Pt(111) with adsorbed C2H4 and no other surface species or termination layer, molecular adsorption, coverage 0.94 nm⁻² by vdW-DF2 → shortest bond from adsorbate C to surface Pt 2.17 Å